{"compound": "(11-20) Li₃Sb surface", "space_group": "P6₃/mmc, #194", "system": "film 6.8 angstroms in thickness", "method": "PBE+D3", "IP [eV]": 4.19, "measured": "Li3Sb (α, Na3As type, P63/mmc): ionisation energy = 3.9 eV (photoemissive threshold)"}